Calculated properties

formula  space group  functional  modulus of rigidity (G) [GPa]  Young's modulus (Y) [GPa]  negative ratio of transverse to axial strain  ρ_calc [g/cm^3]  bulk modulus (K) [GPa]  universal anisotropy index A^U
monoclinic MnSn2Te4  C2/m, #12  r2SCAN+rVV10  14.1  37.8  0.34  6.34  38.6  1.2